| formula | symmetry | system | method | remark | binding energy (BE) of one additional H atom [eV] | lattice volume expansion due to a single hydrogen interstitial [Å³] | change in the cell's net magnetic moment due to a single hydrogen interstitial [μB] |
|---|---|---|---|---|---|---|---|
| TaWSi₄ | P6₂22, #180 | hydrogen interstitial | r²SCAN | - | -1.31 | 2.3 | 0.00 |
| Tb₂ErNi₂ | C2/m, #12 | hydrogen interstitial | r²SCAN | 4f moments left out | 0.97 | 1.5 | -1.11 |
| Ba₄Ca₂Al₉ | R3̄m, #166 | hydrogen interstitial | r²SCAN | - | 0.64 | -4.1 | 0.00 |
| FeBe₄Al | F4̄3m, #216 | hydrogen interstitial | r²SCAN | - | -0.63 | 1.3 | 0.75 |
| WMoSi3 | P4/nmm | interstitial H | r²SCAN | - | -0.69 | 3.1 | 0.00 |
| TmN | Fm3̄m, #225 | hydrogen interstitial | r²SCAN | 4f moments left out | -1.17 | 1.9 | 0.00 |
| LuRu₄B₄ | I4₁/acd, #142 | hydrogen interstitial | r²SCAN | - | -0.18 | 3.1 | 0.00 |
| Y₃MgNi₂Ag | Pmmn, #59 | hydrogen interstitial | r²SCAN | - | 1.20 | 1.2 | -0.77 |
| HfCr₂Ga₄ | I4/mmm, #139 | hydrogen interstitial | r²SCAN | - | -0.78 | 4.1 | 0.00 |
| TmNi₂Ge₂ | I4/mmm, #139 | hydrogen interstitial | GGA-PBEsol | 4f moments left out | -0.17 | 2.4 | 0.00 |
| SmPdZn | P6̄2m, #189 | hydrogen interstitial | r²SCAN | 4f moments left out | 0.19 | 4.6 | 0.00 |
| SmCu2Si2 | I4/mmm | interstitial H | GGA-PBEsol | 4f moments left out | -0.57 | 2.5 | 0.00 |
| LuY2Pt | Pna21 | interstitial H | r²SCAN | - | 1.01 | 2.7 | -0.97 |
| LaNi₂ | P6/mmm, #191 | hydrogen interstitial | r²SCAN | - | 0.24 | 1.3 | 0.00 |
| Ba3Ca3IrPt2 | P-62m | interstitial H | r²SCAN | - | 0.80 | 6.4 | 0.00 |
| NbSiSb | P4/nmm, #129 | hydrogen interstitial | r²SCAN | - | -1.15 | 3.7 | 0.00 |